DFT results

When trigonal Ba<sub>3</sub>Pt (space group P-3m1, No. 164) is calculated with r2SCAN+rVV10, the site magnetic moment (max.) is 0.06 Bohr magnetons, the spontaneous magnetization is 0.00 T and the magnitude of the spin polarization at the Fermi level is 30 %. When rocksalt zirconium nitride is calculated with PBEsol, the D<sub>calc</sub> is 7.41 g cm⁻³, the energy above the convex hull of competing phases is -97 meV/atom and the total density of states (TDOS) at E<sub>F</sub> is 0.33 per eV per atom. Experiment gives ZrN (Fm-3m) a density of 7.3 g/cm³ (B1, X-ray). When rhombohedral Cr<sub>2</sub>ZrVO<sub>6</sub> (space group R3, No. 146) is calculated with HSE06, the calculated smallest direct band-gap energy E<sub>g</sub>,dir is 2.43 eV. When orthorhombic ordered Hf<sub>2</sub>Ta<sub>0.5</sub>Nb<sub>0.5</sub>Al (space group Amm2, No. 38) is calculated with r2SCAN, the bulk modulus B<sub>0</sub> is 130 GPa. We ran r2SCAN, from the Fermi surface on rhombohedral Y<sub>4</sub>C<sub>2</sub>Se (space group R-3m, No. 166) and found that its mean plasma frequency is 2.42 eV. When Nb2SiC (space group P63/mmc) (spin-orbit: if heavy) is calculated with r2SCAN, the α²F-weighted log-average phonon energy from r2SCAN, including any correction for SOC is 30.2 meV, the r2SCAN London penetration depth λ<sub>L</sub> in the clean limit, including any SOC correction is 53 nm, the clean-limit coherence length (r2SCAN, with any SOC correction) is 2624 nm and the λ⟨ω²⟩ (r2SCAN, with any SOC correction) is 610 meV². We ran r2SCAN on Cu3AsSe3S (space group Cm) and found that its cell volume per atom is 20.5 Å3/atom. When Hf2Zr2Os2PdPtSb4 (space group R3m) is calculated with Meep, on r2SCAN with the gap of HSE06, the wire grid polarizer contrast ratio at 365 nm is 54.9 dB and the optical transmission through the wire-grid polarizer (WGP) at 365 nm is 58 %. We ran r2SCAN on cubic Ba<sub>4</sub>Mo<sub>6</sub>O<sub>19</sub> (space group I23, No. 197) and found that its bulk modulus B<sub>0</sub> is 115 GPa. We ran r2SCAN on tetragonal SrCuAl<sub>3</sub> (space group I4mm, No. 107) and found that its ΔE<sub>f</sub> is -0.30 eV per atom. When monoclinic K<sub>2</sub>Ti<sub>3</sub>O<sub>7</sub> (space group P2<sub>1</sub>/m, No. 11) (temperature: 300) is calculated with Boltzmann equation in r2SCAN+U, the average κ<sub>lat</sub> (r2SCAN+U, 300 K) is 3.87 W/m-K, the minimum over directions of the lattice thermal conductivity κ<sub>l</sub> at 300 K from Boltzmann transport using r2SCAN with a Hubbard U correction is 2.13 W/m-K, the κ<sub>L</sub>,max/κ<sub>L</sub>,min at 300 K from the r²SCAN+U phonon BTE is 2.70, the mean fractional linewidth ⟨Γ/ω⟩ at T = 300 K from the r2SCAN+U phonon Boltzmann equation is 2.50 % and the coherence fraction κ<sub>C</sub>/κ<sub>L</sub> at 300 K (r2SCAN+U, BTE) is 14.00 %. When hexagonal VRe<sub>4</sub>N<sub>3</sub> (space group P-6m2, No. 187) is calculated with r2SCAN, with independent particles, the film k at 365 nm is 2.79 and the index of refraction of the film at 365 nm is 3.90. We ran r2SCAN on the tetragonal Pr<sub>2</sub>Fe<sub>2</sub>O<sub>3</sub>Te<sub>2</sub> (103) surface (space group I4/mmm, No. 139) and found that its surface energy per unit area is 0.74 J/m^2. We ran r2SCANh on Al2S3 (space group I41/amd) and found that its cell volume per atom is 18.5 Å3/atom. When CaZn2Al2Ge2 (space group P-3m1) is calculated with phonons alone in r2SCAN, at 300 K, the mean free path of conduction electrons at 300 K with the r2SCAN meta-GGA is 12.2 nm. We ran r2SCAN, static, by perturbation theory on monoclinic TlNbI<sub>3</sub>Br<sub>2</sub>Cl (space group Cc, No. 9) and found that its largest zero-frequency second-harmonic coefficient d for co-polarized fields is 142.93 pm/V and its static powder d<sub>eff</sub> is 69.36 pm/V. We ran r2SCAN+rVV10 on half-Heusler HfCoBi and found that its ΔE<sub>f</sub> is -0.34 eV per atom. When cubic Na<sub>4</sub>Zn<sub>3</sub>V<sub>3</sub>O<sub>12</sub>Cl (space group P-43n, No. 218) is calculated with G0W0 from r2SCAN, the calculated E<sub>g</sub>,dir − E<sub>g</sub> (G0W0, no excitonic effects) is 0.00 eV. We ran HSE06 on BeCoAlO4 (space group P4122) (temperature: 300) and found that its component of the lattice thermal conductivity tensor along c at 300 K (DFT-HSE06, BTE) is 46.80 W/m-K. When tetragonal K<sub>2</sub>MgTe<sub>4</sub> (space group I-42d, No. 122) is calculated with r2SCAN+rVV10, the calculated smallest direct band-gap energy E<sub>g</sub>,dir is 0.88 eV. We ran r2SCAN+rVV10 on monoclinic NaAgGaAlO<sub>4</sub> (space group Pc, No. 7) and found that its energy above the convex hull of competing phases is 63 meV/atom. We ran r2SCAN with the gap of HSE06, with independent particles on orthorhombic Zn<sub>7</sub>InCrSn<sub>3</sub>ON<sub>11</sub> (space group Pmn2<sub>1</sub>, No. 31) and found that its film k at 193 nm is 1.15 and its index of refraction of the film at 193 nm is 2.20. When monoclinic ZrTa<sub>5</sub>C<sub>5</sub> (space group C2/m, No. 12) is calculated with r2SCAN with the coupling to phonons, the γ (r2SCAN) is 10.78 mJ/(mol K²). We ran r2SCAN+rVV10 on trigonal thallium selenite (space group P-3, No. 147) and found that its magnetic moment per atom is 0.00 Bohr magnetons per atom. We ran r2SCAN on hexagonal Zr<sub>5</sub>Pt<sub>3</sub> (space group P6<sub>3</sub>/mcm, No. 193) and found that its shear modulus μ is 43 GPa and its elastic modulus (E) is 118 GPa. We ran r2SCAN+rVV10 on hexagonal KTa<sub>3</sub>Te<sub>3</sub> (space group P6<sub>3</sub>/m, No. 176) and found that its calculated band gap E<sub>g</sub> is 0.00 eV. When Pb3Cu2O4 (space group P4/mnc) (temperature: 300) is calculated with Boltzmann equation in r2SCAN+U, the average κ<sub>lat</sub> (r2SCAN+U, 300 K) is 1.73 W/m-K, the minimum over directions of the lattice thermal conductivity κ<sub>l</sub> at 300 K from Boltzmann transport using r2SCAN with a Hubbard U correction is 1.42 W/m-K, the κ<sub>L</sub>,max/κ<sub>L</sub>,min at 300 K from the r²SCAN+U phonon BTE is 1.65, the mean fractional linewidth ⟨Γ/ω⟩ at T = 300 K from the r2SCAN+U phonon Boltzmann equation is 3.57 % and the coherence fraction κ<sub>C</sub>/κ<sub>L</sub> at 300 K (r2SCAN+U, BTE) is 12.14 %. We ran r2SCAN+U on Ag4Mn3O8 (space group R32) and found that its shear modulus μ is 29 GPa and its elastic modulus (E) is 80 GPa. When orthorhombic Ag<sub>2</sub>BaSnTe<sub>4</sub> (space group I222, No. 23) (temperature: 300) is calculated with Boltzmann equation in PET-MAD, on a structure that the potential relaxed and DFT didn't, the MLIP-predicted mean relative line width of the phonon modes at 300 K from the Peierls-Boltzmann equation is 23.38 %. When trigonal BeB<sub>38</sub>As<sub>38</sub>Te (space group P3, No. 143) (temperature: 300, mass of: Te, mass: 74.9) is calculated with Boltzmann equation in r2SCAN, with Te's mass set to 74.9, the mean phonon Γ/ω at 300 K (r2SCAN BTE, atomic mass of one species altered) is 0.03 %, the four-phonon scattering fraction for heat-carrying modes at 300 K from the Boltzmann transport equation with r2SCAN and an altered atomic mass for one element is 21.5 % and the mean free path Λ<sub>50</sub> at which the normalized cumulative κ<sub>lat</sub> reaches 0.5 (r²SCAN BTE, one element's mass modified, T = 300 K) is 612.7 nm. When hexagonal SrZnOTe (space group P6<sub>3</sub>mc, No. 186) (carriers: holes) is calculated with PBEsol, with the gap widened to HSE06's, the electronic dielectric constant with a scissor shift to the HSE06 band gap is 5.8 and the static dielectric constant ε<sub>0</sub> with a scissor correction to the HSE06 gap is 12.5. When the orthorhombic Mg<sub>3</sub>H<sub>4</sub>O (021) surface (space group Cmcm, No. 63) is calculated with r2SCAN+rVV10, the surface energy per unit area is 0.67 J/m^2.